First-principles data

HSE06 hybrid DFT run on ScZrS in P4/nmm, (100) surface, 9.0 Å film finished: theoretical band gap E_g = 0.00 eV